Computed values

N_O in a-InGaZnO4, O site originally coordinated by Ga (1.86 Å), Zn (1.97 Å) and In (2.21 Å), E_F at the CBM, referenced to ½N2 and ½O2 by HSE06 (relaxed in HSE06) (remark: a learned potential made the glass; not checked against measurements, and a related check on crystals missed; one site in one model) -> E^f (q = +1) 5.23 eV, E^f (q = 0) 4.76 eV, E^f (q = -1) 3.76 eV
Mo(CO)3/Mo(321) by r2SCAN+rVV10//rev-vdW-DF2 (remark: the same calculation in rev-vdW-DF2 missed its lab check) -> formation energy w.r.t. Mo(s) + CH4(g) + H2O(g) + H2(g) 2.05 eV
CH2C/Ru(0001) by rev-vdW-DF2 (remark: this method missed its lab check) -> formation energy referenced to gas-phase CH4 and H2 1.32 eV
CH3C(CH)NC(CH3)(O)NC(CH2)CH2/Cu(111) by r2SCAN+rVV10//rev-vdW-DF2 (remark: the same calculation in rev-vdW-DF2 missed its lab check) -> ΔE_form (ref. CH4(g), NH3(g), H2O(g), H2(g)) 11.00 eV
a-In-Ga-O (In:Ga = 1:5) containing an O_i defect, mean over 6 sites with 3 Ga around the defect's anion, Fermi level at the conduction band minimum, against ½O2 by DFT-HSE06 (remark: a learned potential made the glass; not checked against measurements, and a related check on crystals missed) -> E^f (q = -2) -1.71 eV
CHNH adspecies on the Si termination of Mo3Si(110) by r2SCAN+rVV10//rev-vdW-DF2 (remark: the same calculation in rev-vdW-DF2 missed its lab check) -> ΔE_form with CH4, NH3 and H2 gases as the energy reference 1.49 eV
interstitial hydrogen near the interface between Si3N4 and Si(001), 2.1 Å into the Si from interface 1, bonded to 1 Si at charge +1, bonded to 1 Si at charge -1, Fermi level at the VBM of Si, against H2 molecules by DFT-HSE06 (remark: one site in one model; its depth differs with its charge; not checked against measurements) -> defect formation energy E_f for q = +1 0.06 eV
MoH2Cp adsorbed on Mo/Si-terminated tetragonal MoSi2(110) by RPBE//rev-vdW-DF2 (remark: the same calculation in rev-vdW-DF2 missed its lab check) -> formation energy relative to Mo(s), CH4(g) and H2(g) 5.51 eV
Hf(N(CH3)2)(NH) adsorbed on Hf/N-terminated HfN(100) by rev-vdW-DF2 (remark: this method missed its lab check; the program warned about an electronic state) -> formation energy w.r.t. Hf(s) + CH4(g) + NH3(g) + H2(g) -0.46 eV
CHCHCHCCCHO adsorbed on Ir(211) by optB88-vdW//rev-vdW-DF2 (remark: the same calculation in rev-vdW-DF2 missed its lab check) -> ΔE_form with CH4, H2O and H2 gases as the energy reference 5.79 eV
Ni(CH2CHCH2) on Al/Ni-terminated NiAl(110) with 12.8 preadsorbed Al atoms/nm², surface cell area 0.94 nm² by optB88-vdW//rev-vdW-DF2 (remark: the same calculation in rev-vdW-DF2 missed its lab check on clean surfaces) -> formation energy relative to Ni(s), CH4(g) and H2(g) 1.57 eV
nitrogen incorporated in place of oxygen in an amorphous oxide of In, Ga and Zn in the atomic ratio 1:1:2, O site originally coordinated by two Ga (1.86, 1.88 Å) and one Zn (1.99 Å), Fermi level at the CBM, referenced to ½N2 and ½O2 by DFT-r2SCAN (remark: a learned potential made the glass; not checked against measurements, and a related check on crystals missed; one site in one model; includes a lasting rearrangement of the glass; the holes would rather be in the valence band) -> E^f (q = +1) 5.90 eV
Si on Ga's site near the interface of Si3N4 on the polar faces of GaN, 5.9 Å into the GaN from interface 1, the Ga face, (0001), of GaN against Si3N4, at a site bonded to 4 N, Fermi level at the VBM of GaN, against Si and α-Ga by HISS (remark: one site in one model; a hybrid's energy for a metal is a doubtful reference; not checked against measurements) -> defect formation energy E_f for q = +1 -3.70 eV
a-In-Ga-Zn-O (In:Ga:Zn = 2:3:1) containing an Cl_i defect, site where it sits as a chloride ion in charge state -1, Cl bonded to two In atoms at 2.47 and 2.67 Å, E_F at the CBM, relative to ½Cl2 by DFT-r2SCAN (remark: a learned potential made the glass; not checked against measurements; one site in one model) -> E^f (q = -1) -0.67 eV
Ti(N(CH3)2)Cp adsorbed on Al-terminated γ-TiAl(110) by RPBE//rev-vdW-DF2 (remark: the same calculation in rev-vdW-DF2 missed its lab check; may include the slab's own magnetism) -> formation energy w.r.t. Ti(s) + CH4(g) + NH3(g) + H2(g) 6.85 eV
substitutional Cl on the O site in amorphous Ga-Zn-O (Ga:Zn = 1:5), O site originally coordinated by Ga (1.82 Å) and three Zn (1.94, 2.07, 2.11 Å), E_F at the CBM, referenced to ½Cl2 and ½O2 by DD-PBE0 (remark: a learned potential made the glass; not checked against measurements; one site in one model) -> E^f (q = +1) 2.80 eV
SiH2Cl adsorption on Ni-terminated δ-Ni2Si(100), axes ordered b < a < c by r2SCAN+rVV10//rev-vdW-DF2 (remark: the same calculation in rev-vdW-DF2 missed its lab check) -> ΔE_form with SiH4, HCl and H2 gases as the energy reference -3.06 eV
a-In-Ga-O (In:Ga = 2:1) containing an F_i defect, fluoride site at q = -1, F–In bond lengths 2.09, 2.40 and 2.41 Å, E_F at the CBM, referenced to ½F2 by HISS (remark: a learned potential made the glass; not checked against measurements; one site in one model; includes a lasting rearrangement of the glass) -> E^f (q = -1) -4.04 eV
Al/Rh-terminated RhAl(110) with adsorbed Rh(C2H4) by r2SCAN+rVV10//rev-vdW-DF2 (remark: the same calculation in rev-vdW-DF2 missed its lab check) -> formation energy relative to Rh(s), CH4(g) and H2(g) 2.11 eV
substitutional F on the O site in amorphous In-Ga-O (In:Ga = 1:1), O site, host d(O–Ga) = 1.89, 1.92, 2.20 Å and d(O–In) = 2.16 Å, E_F = E_CBM, μ = ½E(F2) and ½E(O2) by DFT-HSE06 (remark: a learned potential made the glass; not checked against measurements; one site in one model) -> E^f (q = +1) -0.90 eV
interstitial H near the interface of amorphous Al2O3 on amorphous InGaZnO4, 6.5 Å into the amorphous InGaZnO4 from interface 2, bonded to 1 O at charge +1, bonded to 2 Zn at charge -1, Fermi level at the VBM of amorphous InGaZnO4, against H2 molecules by DFT-HSE06 (remark: one site in one model; not checked against measurements) -> defect formation energy E_f for q = +1 -3.15 eV, defect formation energy E_f for q = -1 4.07 eV
SiN(C(CH3)(NCH(CH3)2))(CH(CH3)2) adsorbed on the Si termination of NiSi2(111) by optB88-vdW//rev-vdW-DF2 (remark: the same calculation in rev-vdW-DF2 missed its lab check) -> ΔE_form (ref. CH4(g), NH3(g), SiH4(g), H2(g)) 5.43 eV
F on O's site in amorphous In-Ga-Zn oxide (In:Ga:Zn = 3:1:1), at an O site originally bonded to In at 2.10 Å, In at 2.18 Å, In at 2.23 Å, In at 2.40 Å, Fermi level at the conduction band minimum, against ½F2 and ½O2 by DFT-HSE06 (remark: a learned potential made the glass; not checked against measurements; one site in one model) -> E^f (q = +1) -0.91 eV, E^f (q = -1) 1.58 eV
one added water molecule (whole or as two hydroxyls) in amorphous In-Zn oxide (In:Zn = 2:1), at a site beside a void where it rests at charge 0 as two hydroxyls, with O bonded to In at 2.19 Å, In at 2.22 Å, In at 2.29 Å, and O bonded to In at 2.14 Å, In at 2.22 Å, In at 2.50 Å, Fermi level at the conduction band minimum, against water vapour by HSE06 (relaxed in HSE06) (remark: a learned potential made the glass; not checked against measurements, and a related check on crystals missed; without dispersion; one site in one model) -> E^f (q = 0) -0.61 eV